Compound; Case; Theory; Remark; Result
amorphous In2O3; "In atom (bonded to 5 O; 3.40 Å from the defect) at an O vacancy (charge 0; the missing O was bonded to 3 In; nearest metals In at 1.8 Å, In at 1.8 Å, In at 2.5 Å, In at 3.4 Å and In at 3.7 Å)"; r2SCAN; "such values missed their lab check, which had only other elements; a learned potential made the glass"; "¹¹⁵In nuclear quadrupole coupling constant (C_Q) -260 MHz; quadrupolar asymmetry parameter ηQ 0.33"
amorphous SiO2 film surface with an areal OH density of 4.1/nm²; "Mo(CO)6 adsorbed on a full inhibitor layer of methanesulfonic acid (bound by MeSO3H + OH* → CH3SO3* + H2O; 3.4 per nm²), less one molecule per cell,, in-plane cell area 1.45 nm², pressure of the gas 10 Pa"; transition-state theory on r2SCAN+rVV10; "not checked against measurements; one patch of a glass that a learned potential made; the slab has a lower form; with estimated vibrations"; log10(equilibrium coverage) of the molecularly adsorbed species at 250 °C, as a fraction of sites and with reactions neglected -4.8
gaseous Ir(thd)(CO)2⁻; doublet, anion of: dicarbonyl(2,2,6,6-tetramethyl-3,5-heptanedionato)iridium; ωB97X-D3(BJ); -; zero point energy (ZPE) 8.125 eV
the gas-phase dissociation GeF(OH)3⁺ → Ge(OH)3 + F⁺; -; ωB97M-V//ωB97X-D3(BJ); not checked against measurements; dissociation energy at 0 K 11.48 eV